Simulation summary

formula	space group	system	theory	remark	result	measured
ordered Cd$_{0.5}$Zn$_{0.5}$S	P-4m2, no. 115	under 0.5 GPa pressure	optPBE-vdW	-	theoretical electronic band gap 1.33 eV	-
HfSn$_3$S$_8$	P2, no. 3	-	PBEsol	-	bulk modulus B 75 GPa	-
BaMg$_2$As$_2$	Fddd, no. 70	-	HSE06	doubtful: it includes the strain energy of another functional's geometry	E$_f$ -1.05 eV atom⁻¹	-
1T-tin diselenide	P-3m1, no. 164	sheared by +3% between the [11-20] and [1-100] axes	rVV10	-	lowest optical phonon frequency at Γ (imaginary shown as negative) 116.6 cm⁻¹	-
CuPN2	I-42d	-0.8% biaxial strain in the (110) plane	r2SCAN+D3(BJ)	without LO-TO splitting	highest-frequency Γ mode without LO–TO splitting 1039 cm⁻¹	-
Mg$_2$ZnC$_3$N$_6$	C2/m, no. 12	under 4 GPa pressure	PBEsol	-	static dielectric constant ε$_0$ 10.2	-
MgTa$_3$C	Pm-3m, no. 221	-	PBEsol	-	direction-averaged Drude plasma frequency 3.532 eV; ⟨ρλ⟩ (orientational average) 10.80 10⁻¹⁶ Ω m²; ν (Hill average) 0.455; longitudinal wave velocity of the polycrystalline aggregate 4.284 km/s; polycrystalline transverse sound velocity 1.228 km/s; elastic-constant Debye temperature T$_D$ 165.9 K	-
WPt2Al	P4/mmm	on the lattice of WRh2Al	TM	-	mean density of states in a window of roughly ±0.2 eV centred on E$_F$ 0.696 states/eV per atom; mean Fermi velocity ⟨v$_F$⟩ 3.981 10⁵ m/s	-
Sn$_5$SiO$_{12}$	Cm, no. 8	-	r2SCAN	doubtful	reciprocal of the direction-averaged inverse hole effective mass 4.778 m₀	-
SrIrCoSi$_2$	I-4m2, no. 119	-	PET-OMat-S (machine-learned potential)	-	G$_H$ 67.97 GPa; E$_{VRH}$ 161.8 GPa; elastic stiffness coefficient c$_{11}$ 215.5 GPa; elastic stiffness coefficient c$_{12}$ 67.61 GPa; elastic stiffness coefficient c$_{13}$ 52.37 GPa; elastic stiffness coefficient c$_{33}$ 88.63 GPa	-
AuZn$_3$	P6$_3$/mmc, no. 194	-	HSE06	-	E$_f$ -0.18 eV atom⁻¹	AuZn3 (Pm-3n): formation enthalpy -93.8 kJ/mol (298 K)
Rh$_3$CuGa$_2$	P-3m1, no. 164	-	r2SCAN	-	mean density of states in a window of roughly ±0.2 eV centred on E$_F$ 0.471 states/eV per atom	-
Na2CdPbS2Se2	Fmm2	-	r2SCAN+D3(BJ)	doubtful: it includes the strain energy of another functional's geometry	E$_f$ -0.77 eV atom⁻¹	-
Tl$_2$PtBr$_4$Cl$_2$	I4/mmm, no. 139	-	LDA	doubtful: it includes the strain energy of another functional's geometry	E$_f$ -0.85 eV atom⁻¹	-
MgCdZnSe3	P1	-	PBEsol	-	static dielectric constant ε$_0$ 9.4	-
ordered K$_{0.5}$Na$_{0.5}$LiS	P4mm, no. 99	-	PBEsol	-	lowest optical phonon frequency at Γ (imaginary shown as negative) 106.9 cm⁻¹	-
Mg$_2$ZnIn$_2$Se$_6$	P1, no. 1	-	r2SCAN	-	reciprocal of the direction-averaged inverse hole effective mass 0.555 m₀; G$_H$ 17.30 GPa; E$_{VRH}$ 44.70 GPa; highest phonon frequency at q = 0 for the cell used in the calculation 319.8 cm⁻¹; enthalpy of mixing ΔH$_{mix}$ from the R3 end members Zn$_3$In$_2$Se$_6$ and Mg$_3$In$_2$Se$_6$ 1.821 meV/atom; ν (Hill average) 0.291	-
ordered YP$_{0.75}$Sb$_{0.25}$	Cmmm, no. 65	-	r2SCAN	-	atomic volume 24.6 Å3/atom	-
LaInSi$_2$	P-3m1, no. 164	-	LDA	-	mean density of states in a window of roughly ±0.4 eV centred on E$_F$ 0.351 states/eV per atom	-
ordered LiTa$_{0.5}$Nb$_{0.5}$O$_3$	P1, no. 1	-	LDA	doubtful	reciprocal of the direction-averaged inverse hole effective mass 1.607 m₀	-
ZnAl$_2$TiO$_6$	R3, no. 146	-	LDA+U	-	bulk modulus B 229 GPa	-
Sc$_3$SeTe$_2$	Immm, no. 71	-	rMS-RPBEl	-	theoretical electronic band gap 0.00 eV	-
Co2HfSi2	I4/mmm	+2% biaxial strain in the (110) plane, other dimensions held	PBEsol	-	mean density of states in a window of roughly ±0.2 eV centred on E$_F$ 0.533 states/eV per atom; strain energy 15.49 meV/atom; avg. in-plane stress (+ = tension) 9.107 GPa	-
ordered BaHf$_{0.5}$Zr$_{0.5}$O$_3$	P4/mmm, no. 123	-0.8% (001) biaxial strain	PBEsol	-	strain energy 2.372 meV/atom; avg. in-plane stress (+ = tension) -3.125 GPa	-